Compound & System & Theory & Remark & Adsorption energy, with more negative values meaning stronger binding [eV] \\
\hline
CH3OH adsorbed on Mo(110) with a precoverage of 2.9 (CH3)3CN nm⁻² & supercell area of 1.75 nm² & optB88-vdW//rev-vdW-DF2 & the same calculation in rev-vdW-DF2 missed its lab check on clean surfaces & -0.55 \\